Calculations on a Lu_Mg center in MgMoN2 (space group P63/mmc, No. 194) (1 in every 8 substituted) with r2SCAN (remark: doubtful) yield a substitutional energy of 0.27 eV.